Formula & Symmetry & System & Method & Remark & Result & measured \\
\hline
rock-salt holmium nitride & - & - & DFT (PBEsol) & - & average Fermi velocity 0.583 10⁵ m/s; maximum local spin moment 3.844 μB & ordered moment 8.9 μB (rock salt, for Ho) \\
CsCl-type GdAg & - & - & DFT (PBEsol) & - & average Fermi velocity 4.222 10⁵ m/s; maximum local spin moment 7.022 μB & - \\
PtSTe & P3m1 & - & DFT-LDA & doubtful & average Fermi velocity 4.664 10⁵ m/s & - \\
Hf2SiO & R-3m & - & DFT (PBE) & - & average Fermi velocity 3.543 10⁵ m/s & - \\
hcp osmium & - & - & DFT (PBEsol) & - & average Fermi velocity 7.996 10⁵ m/s & - \\
SnGeN2 & P-6m2 & - & rev-vdW-DF2 & doubtful & average Fermi velocity 4.530 10⁵ m/s & - \\
Pt3Mn & Pm-3m & using the MnCo3 cell parameters & DFT (PBEsol) & doubtful & average Fermi velocity 4.233 10⁵ m/s & - \\
alpha-hafnium & - & - & PBEsol+SOC & doubtful & average Fermi velocity 3.354 10⁵ m/s & - \\